Simulation summary

formula & space group & system & theory & result \\
\hline
NaLiZnSe2 & C2/m & (001) surface, 7.9 Å film & r2SCAN meta-GGA & ionization energy 4.70 eV \\
barium thallium arsenide (BaTlAs) & P3m1, No. 156 & (11-20) surface plane, 6.9 Å thick & DFT-LDA & calculated smallest direct gap 0.809 eV \\